First-principles data

At the r2SCAN+rVV10 level, Hf(NEtMe)4 adsorbed on bare cubic TaN(100), distorted (coverage 0.65 per nm², intact) (remark: the thin slab distorts; the surface is metastable, as it has a lower form) shows a shortest bond from adsorbate N to surface Ta of 2.32 Å, a shortest bond from adsorbate Hf to surface N of 2.08 Å, a largest Hf-N bond length change upon adsorption of 0.248 Å, a largest C-N bond length change upon adsorption of 0.038 Å and a largest C-H bond length change upon adsorption of -0.016 Å.